{"formula": "H_O substitution in the W(110)/amorphous HfO2/W(110) sandwich containing 6.2 extra O per nm²", "case": "1.3 Å from the outermost atomic plane of the electrode at interface 1, coordinated by 1 Hf and 2 W, 8.8×10¹³ cm⁻²", "xc": "LAK", "remark": "one site in one model", "number of Bader electrons that the electrode gains from the defect": 0.54, "Bader charge of the H atom [e]": -0.59}
{"formula": "C doping on the O site in an amorphous HfO2 capacitor stack with Ru(0001) electrodes on both sides", "case": "1.3 Å from the outermost atomic plane of the electrode at interface 1, coordinated by 3 Hf and 1 Ru, 10.5×10¹³ cm⁻²", "xc": "hybrid DFT (HSE06)", "remark": "one site in one model; the defect moves or rebonds away from this site; includes another atom's leaving its site; run without spin", "number of Bader electrons that the electrode gains from the defect": 0.02, "Bader charge of the C atom [e]": -1.11}
{"formula": "N in place of O in the W(001)/Hf0.5Zr0.5O2 (orthorhombic)/W(001) heterostructure", "case": "1.8 Å from the outermost atomic plane of the electrode at interface 2, coordinated by 1 W and 2 Zr, 7.5×10¹³ cm⁻²", "xc": "DFT (r2SCAN)", "remark": "one site in one model", "number of Bader electrons that the electrode gains from the defect": -0.22, "length of the N atom's shortest bond, to W [Å]": 1.9, "Bader charge of the N atom [e]": -1.54}
{"formula": "oxygen vacancy in TiN(111)/a-HfO2/TiN(111) stack with 5.2 extra O atoms per nm²", "case": "distance to the outermost electrode plane 3.6 Å, interface 1, in am-HfO2, coordination 4 Hf, sheet density 8.6×10¹³ cm⁻²", "xc": "hybrid DFT (HSE06)", "remark": "one site in one model; includes a false magnetism of the electrode", "number of Bader electrons that the electrode gains from the defect": 0.11, "shortest distance across the vacancy, Hf-Hf [Å]": 3.05}
{"formula": "O interstitial in a TiN(001)/amorphous ZrO2/TiN(001) stack with 5.2 additional O per nm²", "case": "N = 8.6×10¹³ cm⁻², 1.7 Å from the electrode's outermost plane at interface 2", "xc": "DFT (r2SCAN)", "remark": "one site in one model", "number of Bader electrons that the electrode gains from the defect": -0.98, "length of the O atom's shortest bond, to Ti [Å]": 1.86, "Bader charge of the O atom [e]": -1.17}
{"formula": "Ti on Hf's site in a stack of orthorhombic Hf0.5Zr0.5O2 between TiN(111) electrodes with 5.6 more O per nm²", "case": "3.0 Å from the electrode's outer plane at interface 1, in the orthorhombic Hf0.5Zr0.5O2, at a site bonded to 7 O, 6.3×10¹³ per cm²", "xc": "hybrid DFT (HSE06)", "remark": "one site in one model; includes a false magnetism of the electrode", "number of Bader electrons that the electrode gains from the defect": -0.47, "Bader charge of the Ti atom [e]": 1.86}
{"formula": "interstitial Cl in a stack of amorphous Al2O3 between Mo(110) electrodes with 6.2 more O per nm²", "case": "2.2 Å from the electrode's outer plane at interface 1, 8.9×10¹³ per cm²", "xc": "LAK", "remark": "one site in one model; includes another atom's leaving its site", "number of Bader electrons that the electrode gains from the defect": -0.43, "Bader charge of the Cl atom [e]": -0.86}
{"formula": "Al on Hf's site in a stack of amorphous HfO2 and amorphous SiO2 between TiN(001) electrodes with 1.7 more O per nm²", "case": "2.4 Å from the electrode's outer plane at interface 1 (with the amorphous HfO2), at a site bonded to 1 N + 6 O, 8.6×10¹³ per cm²", "xc": "hybrid DFT (HSE06)", "remark": "one site in one model", "number of Bader electrons that the electrode gains from the defect": -0.41, "Bader charge of the Al atom [e]": 2.57}
{"formula": "La-substituted Al site in an a-Al2O3 stack with TiN(001) electrodes on both sides and 5.2 more O per square nanometre", "case": "3.6 Å from the electrode's outer plane at interface 1, in the amorphous Al2O3, at a site bonded to 1 N + 5 O, 8.6×10¹³ per cm²", "xc": "LAK", "remark": "one site in one model; the defect moves or rebonds away from this site", "number of Bader electrons that the electrode gains from the defect": -0.16, "Bader charge of the La atom [e]": 2.24}
{"formula": "Ti-substituted Si site in an a-SiO2 stack with TiN(001) electrodes on both sides and 1.7 more O per square nanometre", "case": "2.1 Å from the outermost atomic plane of the electrode at interface 1, coordinated by 1 N and 3 O, 8.6×10¹³ cm⁻²", "xc": "hybrid DFT (HSE06)", "remark": "one site in one model", "number of Bader electrons that the electrode gains from the defect": -0.51, "Bader charge of the Ti atom [e]": 2.17}
{"formula": "interstitial O in a stack with an a-ZrO2 dielectric and Pt(111) top and bottom electrodes", "case": "N = 9.9×10¹³ cm⁻², 0.9 Å from the electrode's outermost plane at interface 2", "xc": "DFT (r2SCAN)", "remark": "one site in one model", "number of Bader electrons that the electrode gains from the defect": -0.89, "length of the O atom's shortest bond, to Pt [Å]": 2.06, "Bader charge of the O atom [e]": -0.96}
{"formula": "Si-for-Hf substitution in a monoclinic HfO2(010) stack with Pt(111) electrodes on both sides", "case": "in m-HfO2, 3.2 Å from the outermost atomic plane of the electrode at interface 1, coordinated by 7 O, 9.4×10¹³ cm⁻²", "xc": "hybrid DFT (HSE06)", "remark": "one site in one model; the defect moves or rebonds away from this site; run without spin", "number of Bader electrons that the electrode gains from the defect": -0.10, "Bader charge of the Si atom [e]": 3.30}